DFT results

We ran r²SCAN+rVV10 on CoMnSe3 in P1 and found that its volume is 19 Å³/atom. We ran r²SCAN on YSc2Ge in Pnma (no spin) and found that its volume is 24 Å³/atom. When Ca4SiO2 in P2/m is calculated with r²SCAN, the volume is 19 Å³/atom. We ran r²SCAN on Nb2HgZn2Al2Si2 in Cmcm and found that its volume is 16 Å³/atom. We ran r²SCAN+rVV10 on Ru2Pd3Sb5 in Pnma and found that its volume is 19 Å³/atom. We ran r²SCAN on Ta2ON2 in R-3m and found that its volume is 12 Å³/atom. We ran r²SCAN on WMn3Al4Si4 in P4/mmm and found that its volume is 13 Å³/atom. We ran r²SCAN on AlGe5 in Pmma (NM calculation) and found that its volume is 22 Å³/atom. We ran r²SCAN on Zr2W3B3 in P21/m and found that its volume is 13 Å³/atom. When PbHf2O2 in I4/mmm is calculated with r²SCAN, the volume is 16 Å³/atom. When PdTe4 in C2 is calculated with r²SCAN+rVV10, the volume is 27 Å³/atom. When ScHf3N4 in Pm-3m is calculated with r²SCAN, the volume is 11 Å³/atom.